Calculated properties

r2SCAN+rVV10 run on BiSb2Te3 (P-3m1) finished: colour CIELAB (L*) = 88, colour CIELAB (a*) = 0.00, colour CIELAB (b*) = -3, colour CIELAB (C*) = 3
r²SCAN run on ScPdSi (Pnma) finished: colour CIELAB (L*) = 75, colour CIELAB (a*) = 1, colour CIELAB (b*) = 3, colour CIELAB (C*) = 4